Simulation summary

| Crystal | Symmetry | Case | Theory | Remark | Electron effective mass [m_e] |
|---|---|---|---|---|---|
| ZrSn2S6 | C2/m | - | DFT (LDA) | - | 0.70 |
| K2O6BrCl | R3m | - | DFT-PBEsol | - | 0.98 |
| SnSi2Ge3 | Imm2 | - | r²SCAN+SOC | - | 0.26 |
| Sn3Pb2BaO9 | P4/mmm | - | DFT-PBE | - | 0.21 |
| perovskite potassium trifluorozincate | - | -1% uniaxial deformation along [001] | PBE+D3 | - | 0.81 |
| Zn3CdO4 | Amm2 | -0.5% isotropic strain within the (001) plane | DFT-PBE | doubtful: the gap is so narrow that the bands may be inverted | 0.06 |
| In2TeSe | R3m | - | mBJ | - | 0.12 |
| smithsonite (zinc(II) carbonate) | R-3c | external pressure of 5 GPa | DFT-PBEsol | - | 0.69 |
| ScInN2 | C2/m | +0.8% uniaxial strain along [001] | DFT (LDA) | - | 0.15 |
| SnPbBa2O6 | I4/m | external pressure of 6 GPa | DFT (r2SCAN) | - | 0.27 |
| In2Sc3N5 | I4/mmm | - | DFT (LDA) | - | 0.29 |
| tetragonal PbTiO3 | P4mm | at 16 GPa | DFT-PBEsol | doubtful | 0.65 |
| wurtzite SiGe | P63mc | - | DFT-PBEsol | - | 0.27 |
| Ge2BiSb3S8 | Cm | - | vdW-DF2 | doubtful: the gap is so narrow that the bands may be inverted | 0.74 |
| AlGaP2 | R3m | +3% uniaxial deformation along [1-100] | GLLB-SC | doubtful | 0.32 |
| InGe2SbS5 | - | sheet | RPBE | - | 0.25 |